Simulation summary

RPBE predicts that the (110) surface of FeRu (space group P4/mmm) (5.4 Å film) (remark: doubtful: it includes the strain energy of another functional's geometry) has a surface energy σ of 2.78 J/m². GGA-PBEsol gives the (10-10) surface of InGaAlAs3 (space group P63mc) (3.5 Å film) an IP of 5.14 eV. PET-OMAD-S (machine-learned potential) predicts that TiSnS₄ (space group Imma, No. 74) has a V/N of 21.1 Å^3/atom. GGA-PBEsol predicts that the (11-20) facet of Pd₂AuSn₂ (space group P3m1, No. 156) (4.4 Å thin film) has a surface energy σ of 0.89 J/m².